Simulation summary

conversion of IrF6* + H* into IrF5* + HF* on the Si-terminated IrSi(011) slab (bulk cell with b < a < c); optB88-vdW//rev-vdW-DF2 (remark: this method puts whole depositions too far uphill); reaction energy at infinite separation of the adsorbed species -0.95 eV
Pt(111) whose terrace holds 3.7 F atoms per nm², etch step *PtF2 + *F → PtF3(g) (the Pt is an adatom, and takes F from the terrace), 1.07 nm² slab cell; rev-vdW-DF2//r2SCAN+rVV10 (remark: not checked against measurements; its electronic state is in doubt); energy of reaction to the adsorbed products, desorption energy not included -0.30 eV